According to GFN1-xTB (tight binding), Ti4TaC5 (I4/mmm) (+0.8% biaxial strain in the (100) plane) has an atomic volume of 9.4 Å3/atom.